Computed values

Compound & Symmetry & Case & Functional & Remark & Result \\
\hline
rhombohedral Ag2 Ba1 Ga4 Pd1 & R3̄m & - & DFT (PBEsol) & - & DOS within ~0.2 eV of E_F 0.434 states/eV per atom; G_Hill 20.35 GPa; Hill-averaged Young's modulus 55.37 GPa; elastic modulus C11 115.3 GPa; elastic modulus C12 65.03 GPa; elastic modulus C13 39.24 GPa \\
cubic Ir1 Mn3 & Pm3̄m & (111) surface plane, 8.2 Å film & v2-sregTM & doubtful & DOS within ~0.2 eV of E_F 1.064 states/eV per atom; near-E_F spin polarization -4.84 % \\
tetragonal Ga2 Mn1 Pd3 & P4/mmm & (110) surface plane, 8.9 Å film & DFT (PBEsol) & - & DOS within ~0.2 eV of E_F 0.509 states/eV per atom; near-E_F spin polarization -9.89 %; highest spin moment of any atom 4.075 μ_B \\
orthorhombic Co1 Ge1 Hf1 & Pnma & (001) surface plane, 10.7 Å film & HISS & - & DOS within ~0.2 eV of E_F 0.546 states/eV per atom \\